HISS predicts that Co2Al2SiGe (Imma) has an average DOS within approximately ±0.4 eV of the Fermi level of 0.213 states/eV per atom, a spin polarization near E_F of 14.94 % and a largest on-site spin moment of 0.826 Bohr magnetons.

HSE06 hybrid DFT gives Ca3NBi (P6_3/mmc) a cell parameter a of 6.946 Å, a c of 6.004 Å, a D_calc of 4.544 g cm⁻³, an average nearest-neighbor distance of 2.574 Å and an average distance between Bi and its 12 nearest neighbours of 3.602 Å.

PET-OMat-S (machine-learned potential) predicts that Ga3AlPSb3 (Cm) (-1% equibiaxial strain in (010)) has a lowest q = 0 optical phonon frequency ν_opt (minus sign if imaginary) of 43.94 cm⁻¹.

HSE06 hybrid DFT predicts that Mo2RhPt (P4/mmm) has an average DOS within approximately ±0.2 eV of the Fermi level of 0.447 states/eV per atom and a mean Fermi velocity ⟨v_F⟩ of 6.565 10⁵ m/s.

HSE06 hybrid DFT predicts that ZrCuIn (P6_3mc) has a lowest q = 0 optical phonon frequency ν_opt (minus sign if imaginary) of 104.3 cm⁻¹.

r²SCAN+SOC gives V4MoAl (P4/mmm) an average DOS within approximately ±0.4 eV of the Fermi level of 0.915 states/eV per atom.

DFT (PBEsol) predicts that Hf4InGeN2 (P-6m2) (on the lattice of Hf4InSnN2) has an electron-phonon resistivity at 300 K of 28.7 μΩ-cm.

LAK gives AlB2N3 (Imm2) (+2% equibiaxial strain in (010)) a strain energy E_s of 11.33 meV atom⁻¹ and a direction-averaged in-plane stress σ_ip (positive for tension) of 12.93 GPa.

r2SCAN meta-GGA gives Rb2TeCl4I2 (I4/m) (cell parameters taken from Cs2TeCl4I2) an average nearest-neighbor distance of 2.836 Å and an average of the 12 shortest interatomic distances from the Rb site of 3.961 Å.

HSE06 hybrid DFT predicts that L12-ordered Pt3Cu has a max. Γ phonon freq. (computed cell) of 221.2 cm⁻¹.

r2SCAN meta-GGA gives LaGaSe2 (P2_1) an enthalpy of formation of -1.55 eV atom⁻¹.

DFT (PBEsol) predicts that ZrTiC (P-62m) has a ρ_ab (phonon-limited, 300 K) of 97.09 μΩ-cm, a phonon-limited electrical resistivity ρ_c at 300 K of 38.90 μΩ-cm, an electron-phonon coupling parameter of 0.465 and a 300 K electron mean free path of 3.031 nm.

DFT (PBEsol) gives YNbO4 (P2/c) (+2.4% uniaxial strain along [100], other dimensions held) (remark: without LO-TO splitting) a highest-frequency Γ mode without LO–TO splitting of 774 cm⁻¹. Experiment gives unstrained YNbO4 (M fergusonite (monoclinic), C2/c) a highest zone-centre phonon of 832 cm⁻¹ (Raman-active modes only, Raman spectroscopy).

DFT (PBEsol) predicts that V6SnSb (Pm-3) has a volume of 14.6 Å3/atom.

DFT-LDA gives Ba2AuP (Fm-3m) a volume of 28.4 Å3/atom.

MACE-MPA-0 (machine-learned potential) predicts that In3AlPSb3 (R3m) has a lowest q = 0 optical phonon frequency ν_opt (minus sign if imaginary) of 31.62 cm⁻¹.